Q: What does r²SCAN give for Sr2MgUS5 (No. 36)?
A: The distance to the convex hull is 40 meV atom⁻¹, the atomisation energy per atom is 4.89 eV/atom and the ρ is 4.50 g/cm^3.